amorphous InGaZnO<sub>4</sub> with a low mass density of 5.53 g cm⁻³, Ga atom (bonded to 4 O at 1.84 to 1.87 Å), pristine, quenched model 5 / r2SCAN meta-GGA (remark: such values missed their lab check; a learned potential made the glass; the sign means little, as η is near 1) / C_Q(⁷¹Ga): 12.7 MHz / electric field gradient asymmetry parameter: 0.94